First-principles data

compound	symmetry	functional	remark	result
hexagonal Sc₄LiPb	P-6m2	DFT (PBEsol)	-	density of states N(E) averaged over approximately EF ± 0.2 eV 1.547 states/eV per atom
cubic Li₂TlPb	Fm-3m	DFT (PBEsol)	doubtful	density of states N(E) averaged over approximately EF ± 0.2 eV 0.450 states/eV per atom; average band velocity magnitude at EF 10.48 10⁵ m/s